First-principles data

We ran r2SCAN on ScRuAl4 (space group Pmma, no. 51) and found that its formation enthalpy is -0.55 eV/atom.